Computed values

Q: What does v2-sregTM give for the ordered Mg0.5Zn0.5S(110) surface (space group Pmn21) (10.1 Å slab)?
A: The computed minimum direct band gap is 3.003 eV.

Q: What does HSE06 give for the Cu_{Pd} defect in MgHfPd2 (space group P63/mmc) (site fraction 1/16)?
A: The substitutional energy is 1.32 eV.

Q: What does LDA give for a sheet of CdI2 (space group P-3m1) (2L)?
A: The VBM depth below vacuum is 6.38 eV.

Q: What does PBEsol give for Sr2MgIn2 (space group P4/mbm)?
A: The lowest optical phonon frequency at Γ (imaginary shown as negative) is 41.35 cm^-1.

Task: estimate the MS1 result for the Mg2La3In(110) surface (space group P4/mmm) (5.5 Å slab) (remark: doubtful: it includes the strain energy of another functional's geometry).
Answer: surface energy 0.81 J/m²

Task: estimate the PBEsol result for Rb2LiTiCl6 (space group P-3m1).
Answer: net magnetization 0.10 μ_B/atom

Q: What does PBEsol give for the La2Fe2O3S2(100) surface (space group I4/mmm) (5.9 Å slab)?
A: The workfunction is 3.34 eV.

Q: What does r²SCAN give for Co5MoSi4 (space group P4/mmm) (remark: doubtful)?
A: The cell volume per atom is 10.9 Å^3/atom.